First-principles data

[r2SCAN+rVV10] As4 Ni1 Pd1 [P21/c]: net spin moment = 0.00 μB per atom
[r2SCAN+rVV10] Cd2 Mg1 O6 Te1 [P21/c]: net spin moment = 0.00 μB per atom
[r2SCAN+D4] F1 Lu1 Se1 [Cmcm]: net spin moment = 0.00 μB per atom
[r2SCAN] Be1 Li1 Si1 [P4/nmm]: net spin moment = 0.00 μB per atom